Calculated properties

[DFT-LDA] CdI2, sheet: ionization potential = 6.4 eV
[SevenNet-0 (machine-learned potential)] rhombohedral Ga3InP4 [R3m]: volume = 22 Å³ per atom
[GGA-PBEsol] tetragonal Cl3PY2 [P4/mmm], +1.5% biaxial strain in the (100) plane, other dimensions held: mean distance to the nearest neighbour = 2.682 Å, shortest distance from Y to its first shell of neighbours = 2.655 Å, longest distance from Y to its first shell of neighbours = 2.777 Å
[GGA-PBEsol] SnSiO4 [P21]: mean distance from the Sn site to its 4 nearest neighbours = 2.012 Å
[GGA-PBEsol] HfS5SeSn2, sheet, -2.4% biaxial strain in its plane: mean distance to the nearest neighbour = 2.534 Å, height between the outermost atoms = 3.164 Å, shortest distance from Sn to its first shell of neighbours = 2.524 Å, longest distance from Sn to its first shell of neighbours = 2.645 Å
[optB88-vdW] gamma-Ge3N4: bulk modulus = 195 GPa [experimental value: bulk modulus = 296 GPa (γ)]
[B3LYP] orthorhombic FeO4S [Pnma]: net magnetic moment = 0.7 μB per atom
[rigid-ion Morse (force field)] MgZnO2 [P3m1], -2.25% uniaxial strain along [11-20]: energy relative to the unstrained cell = 1.835 meV/atom, uniaxial stress, positive in tension = -2.244 GPa
[GGA-PBEsol] CuPt-ordered AsGa2P: lowest optical phonon at the zone centre (negative if imaginary) = 68.61 cm⁻¹
[r²SCAN] monoclinic GeO4Sn [P2/c], -2.4% biaxial strain in the (100) plane: volume = 10 Å³ per atom
[GGA-PBEsol] cubic O3SrTi [Pm-3m], -1% uniaxial strain along [001]: lowest optical phonon at the zone centre (negative if imaginary) = -89.77 cm⁻¹, mean electronic relative permittivity = 6.347 [experimental value: unstrained O3SrTi (perovskite, Pm-3m): electronic permittivity = 5.2]
[PW91] tetragonal AuInMnZr [P4mm]: net magnetic moment = 0.7 μB per atom
[PET-OMat-S (machine-learned potential)] tetragonal CN3Nb3Ti [P4/mmm], -2% biaxial strain in the (001) plane: energy relative to the unstrained cell = 19.10 meV/atom, mean in-plane stress, positive in tension = -14.90 GPa
[DFT-LDA] trigonal S4TiZr [P-3m1], -1.2% biaxial strain in the (0001) plane: volume = 19 Å³ per atom
[PBE+D3(BJ)] hexagonal MoS4Ti [P-6m2]: shear modulus (Hill average) = 31.60 GPa, Young's modulus (Hill average) = 79.88 GPa, elastic constant C11 = 187.7 GPa, elastic constant C12 = 59.77 GPa, elastic constant C13 = 11.02 GPa, elastic constant C33 = 61.86 GPa
[GGA-PBE] hcp Zr: lowest optical phonon at the zone centre (negative if imaginary) = 76.41 cm⁻¹
[MACE-MPA-0 (machine-learned potential)] LaPbAlTiO6 [F-43m]: volume = 12 Å³ per atom
[r²SCAN] trigonal AuCu5Sn6 [P-3m1]: formation energy = 0.0 eV per atom
[GGA-PBEsol] tetragonal AsIn6P5 [P-4m2]: density = 4.929 g/cm³, mean distance to the nearest neighbour = 2.554 Å, lattice constant a = 4.182 Å, lattice constant c = 17.70 Å, mean distance from the In site to its 4 nearest neighbours = 2.559 Å
[HSE06@PBE] Sn3GeO4 [Cm]: calculated band gap = 2.1 eV
[GGA-PBEsol] hexagonal CNRuW [P-6m2], at 12 GPa: lattice constant a = 2.840 Å, lattice constant c = 11.11 Å, density = 13.31 g/cm³, mean distance to the nearest neighbour = 2.123 Å, shortest distance from W to its first shell of neighbours = 2.103 Å, longest distance from W to its first shell of neighbours = 2.158 Å
[PET-OMAD-S (machine-learned potential)] rhombohedral GaN4ScY2 [R-3m]: formation energy = -1.4 eV per atom
[SevenNet-l3i5+D3(BJ) (machine-learned potential)] hexagonal GaInSSe [P-6m2]: bulk modulus = 35 GPa
[DFT-LDA] tetragonal Ba2NiO6V [P4/mmm]: density of states within about 0.2 eV of the Fermi level = 0.460 states/eV per atom, spin polarisation near the Fermi level = -35.48 %, largest spin moment on one atom = 0.258 μB